DFT results

With DFT (r2SCAN), we obtain for GaZnAg (I4mm) a mean Bader atomic volume of silver of 18.6 Å³, a mean Bader atomic volume of zinc of 14.3 Å³ and a mean Bader atomic volume of gallium of 16.1 Å³.
With DFT (r2SCAN), we obtain for Cu2BiPrO2S2 (P4mm) an electron DOS effective mass of 0.35 m_0, a CB effective density of states at room temperature of 5.1e+18 per cm³, an energy separation to the next conduction band of 1.48 eV, a hole effective mass of 2.5 m_0, a DOS effective mass m*_DOS (holes) of 6.4 m_0 and a Nv at room temperature of 4.1e+20 per cm³.